{"formula": "α-cristobalite SiO2(101) with a single-silanol surface concentration of 4.9 × 10¹⁴ cm⁻²", "case": "reaction O-WF5* + HCOOH → O-WF4(O2CH)* + HF (co-reactant's ligand exchange; following O-H* + WF6 → O-WF5* + HF; the grafted W is bonded to one O of the surface), 1.63 nm² cell", "xc": "transition-state theory on HSE06-D3(BJ)//r2SCAN+rVV10", "remark": "r2SCAN+rVV10 missed its lab check on barriers; a higher saddle may lie on the way; the products lie above the transition state", "lg(k/s⁻¹) for passage over the barrier from the adsorbed state at 300 °C": 2.3, "lg(k/s⁻¹) for passage over the barrier from the adsorbed state at 400 °C": 3.7}
{"formula": "amorphous In-Zn oxide (In:Zn = 2:1)", "case": "mean spectrum of 8 random O atoms, defect-free, quenched sample 3, 1 eV broadening, energy scale calibrated to ZnO's measured peak", "xc": "LAK with a full core hole on r2SCAN geometries", "remark": "such values missed their lab check; a learned potential made the glass", "photon energy at which the O K-edge absorption cross section first reaches 0.25 Mb [eV]": 531.55, "normalized first moment of the O K-edge XAS spectrum over 528–548 eV [eV]": 538.38, "O K-edge XAS peak position (only peak) [eV]": 533.3}
{"formula": "Si(100)-(2×1):Cl with one Cl per dimer atom", "case": "etch step (*Si)2(*SiCl)CCl + HCl(g) → (*Si)2CHCl + *SiCl2 (HCl breaking the C-Si dimer bond; C in place of the reacting Si atom), 1.18 nm² cell", "xc": "r2SCAN+rVV10", "remark": "its k-points omit Γ, so the gap may be too wide", "calculated HOMO–LUMO gap of the thin slab before the step, including surface states [eV]": 1.45, "calculated thin-slab bandgap (transition state, surface states included) [eV]": 1.03, "calculated thin-slab band gap including surface states with the products adsorbed [eV]": 1.56}
{"formula": "N diffusion in the Σ9 symmetric tilt grain boundary of fcc Ir with (221) boundary plane and [1-10] tilt axis", "xc": "r²SCAN", "remark": "this method missed its lab check", "ΔE for moving the solute from its most stable bulk Ir site to the segregation site (negative = downhill) [eV]": -1.14}
{"formula": "polar orthorhombic (Pca21) Hf0.75Zr0.25O2 with Mg on 3.12% of the cation sites and compensating vacancies on 1.56% of the O sites", "case": "stress-free, one quasi-random Hf23Zr8MgO63 cell, uniform polarization reversal through the tetragonal structure", "xc": "r2SCAN+rVV10", "saddle-point volume per cation site [Å^3]": 33.28, "calculated E_g (at the transition state) [eV]": 4.49}
{"formula": "4H-SiC", "case": "substitutional aluminum impurity at the silicon site next to a substitutional beryllium impurity at the silicon site, 4H polytype, charge -1, spin 1, on the hexagonal site of Si and the hexagonal site of Si, about C1 symmetry, nucleus: C with 2 Si at 1.84 to 1.85 Å, 1 Be at 1.85 Å and 1 Al at 2.00 Å, 3.2 Å from the atom with the most spin", "xc": "HSE06", "remark": "the ground state is unsure", "smallest-magnitude principal value of the ¹³C hyperfine tensor [MHz]": 1.33, "¹³C hyperfine tensor eigenvalue with the second-largest absolute value [MHz]": 8.12, "principal ¹³C hyperfine coupling constant of largest magnitude [MHz]": 59.1, "core polarisation term of the ¹³C isotropic HFCC [MHz]": -24.5}
{"formula": "(001)-oriented monoclinic HfO2 on amorphous SiO2", "case": "O atom (bonded to 4 Hf at 2.11 to 2.36 Å; 2.3 Å from the defect's centre; 5.2 Å into the monoclinic HfO2 from the interface) at an O vacancy (charge +1; spin moment 1 μB; 5.9 Å into the monoclinic HfO2 from the interface) in a stack", "xc": "HSE06 ΔSCF", "remark": "atoms' shifts narrowly missed their lab check; one small model of the interface; the mean of any spin-split line", "change in the same atom's O 1s binding energy on introducing the defect [eV]": 0.48}
{"formula": "single hydrogen atom at an oxygen vacancy site in amorphous Ga-Sn-Zn oxide, cation ratio Ga:Sn:Zn = 1:2:4", "xc": "r²SCAN", "remark": "a learned potential made the glass; not checked against measurements", "reaction energy per H for filling the vacancy with H from H2(g), standard deviation over sites (q = 0 empty, q = +1 filled, E_F at CBM) [eV]": 0.27, "reaction energy per H for filling the vacancy with H from H2(g), standard deviation over sites (q = +2 empty, q = +1 filled, E_F at CBM) [eV]": 0.34}
{"formula": "cubic ZnSe", "case": "substitutional silicon impurity at the selenium site, neutral, 2 unpaired electrons, 1e20 defects/cm³, 300 K, relaxation-time approximation", "xc": "r2SCAN + T-matrix and Boltzmann transport", "remark": "this method missed its lab check; leaves out scattering by the defect's spin or reorientation; rough, as its electronic state depends on the k-points", "phonon frequency at 50% cumulative lattice thermal conductivity [THz]": 1.9, "phonon mean free path Λ corresponding to a normalized cumulative thermal conductivity of 50% [nm]": 48}
{"formula": "adsorbate-free Cu (111) facet", "case": "surface Cu atom (bonded to 9 Cu, and to W of the adsorbate; level with the adsorbate-free surface's top heavy atom; one of 2 alike) beside the adsorbed product of the step W(CO)6 → W(CO)5* + CO*, coverage 1.14 per nm²", "xc": "RPBE ΔSCF on r2SCAN+rVV10 geometries", "remark": "its lab check passed, but had no case like this; the product may have lower forms", "binding energy of the Cu 2p3/2 photoemission line (zero at the Fermi level, calibrated using one measured line) [eV]": 932.76, "Cu 2p3/2 BE shift from the substrate signal [eV]": -0.05}
{"formula": "(100)-oriented orthorhombic Rh2Si surface", "sg": "Pnma", "case": "Co2Si-type structure, axes b < a < c, 16.4 Å slab, relaxed in the 1×1 cell, cut between atomic planes 0.72 Å apart, with Rh outermost on both sides, on one of the slab's two faces, for the Si atom 0.98 Å below the outermost atom", "xc": "r²SCAN", "outward displacement from the ideal bulk position [Å]": 0.10, "in-plane displacement from the bulk position [Å]": 0.12, "net Bader charge [e]": 1.06, "closest Si-Rh contact [Å]": 2.372}
{"formula": "cubic Y2O3", "sg": "Ia-3", "case": "substitutional aluminum impurity at the yttrium site next to a vacancy on the oxygen sublattice, charge +2, C1 symmetry, local vibrational mode: the 2nd highest of 3, mostly of atoms other than the defect's Al", "xc": "r²SCAN", "remark": "the structure may be metastable in r2SCAN; may lie within the host's longitudinal optical band", "fractional contribution to the mode's kinetic energy from the larger contributor of 2 oxygen atoms 1.83 Å from the defect's aluminum": 0.49, "mode kinetic energy fraction on O at 1.83 Å from the defect Al atom (lower value of 2 such neighbors)": 0.19, "fraction of the mode's kinetic energy localized on the defect's Al atom": 0.07, "normalized kinetic energy distribution (KED) weight in the mode for a neighboring O atom 1.82 Å away from the defect's Al": 0.07, "normalized kinetic energy distribution (KED) weight in the mode for a neighboring O atom 1.86 Å away from the defect's Al": 0.04, "mode KE fraction on one nearby O": 0.02}
{"formula": "amorphous In-Ga-Zn oxide (In:Ga:Zn = 2:1:3)", "case": "Zn atom (bonded to 4 O; 3.12 Å from the defect) at interstitial H (charge -1; as H on metal; nearest metals Ga at 1.6 Å, Zn at 1.9 Å, Zn at 3.1 Å, In at 3.2 Å and In at 3.3 Å)", "xc": "LAK on r2SCAN geometries", "remark": "such values missed their lab check; a learned potential made the glass; usually not the lowest form at this charge; includes a lasting rearrangement of the glass", "⁶⁷Zn quadrupole coupling constant (C_Q) [MHz]": 20.3}
{"formula": "a shorted capacitor of tetragonal (P4mm) BaTiO3 (001) between Pt(001) electrodes", "case": "17 cation planes thick, ending in BaO, fcc Pt strained to fit the film, abrupt single-domain model, with Ca in place of all the outermost cations at its top interface, polarized away from the top interface, reached by spontaneous reversal from the opposite polarity", "xc": "r2SCAN+rVV10", "remark": "the same calculation in HSE06 missed its lab check", "Φ_n (P pointing away from the interface) [eV]": 0.92, "electron barrier Φ_e at the interface with positive bound polarization charge [eV]": 1.15, "hole barrier height for polarization directed away from the interface [eV]": 1.31, "φ_Bp at the interface where P points from the film into the electrode [eV]": 1.08}
{"formula": "beta-Ga2O3", "sg": "C2/m", "case": "substitutional beryllium impurity at the gallium site next to a substitutional calcium impurity at the gallium site, charge 0, on the Ga site with 4 O at 1.84 to 1.87 Å and the Ga site with 6 O at 1.94 to 2.08 Å, atom: Ca with 6 O at 2.15 to 2.43 Å, part of the defect", "xc": "r²SCAN", "Ca Bader charge q (ground state) [e]": 1.57}
{"formula": "bare AlN(10-10) surface", "case": "ordered monolayer of the thiol C11H25NS (R-SH → RS* + H*, R = 11-aminoundecyl, H* on a surface anion), 3.24 molecules per nm², 1 per cell", "xc": "optB88-vdW on rev-vdW-DF2 geometries", "remark": "this kind of calculation missed its lab check; such changes were mostly too negative", "Φ_coated − Φ_uncoated (step in E_vac at zero band bending) [eV]": -1.81}